monoclinic HfO2, complex formed by a substitutional lanthanum impurity at the hafnium site and a substitutional zirconium impurity at the hafnium site (La_Hf–Zr_Hf), spin state with total moment 1 μB for defect charge 0 and 0 μB for defect charge -1
functional: DD-r2SCAN
configuration-coordinate difference ΔQ between the q = 0 and q = -1 equilibrium geometries: 3.67 amu^½ Å
max. atomic displacement, 0/-1: 0.25 Å

α-Al2O3 (R-3c), Cl on O's site next to Si on Al's site, in its lowest form at each charge
functional: r²SCAN
remark: not checked against measurements
Ω_rel at q = 0: 19.1 Å³
dE_f/dε for biaxial strain in the (001) plane, tension positive, q = 0: -516 meV/%
dE_f/dε for uniaxial stress ∥ [100] (ε > 0 in tension, q = 0, min. over orientations): -214 meV/%
dE_f/dε for uniaxial stress ∥ [100] (ε > 0 in tension, q = 0, max. over orientations): -154 meV/%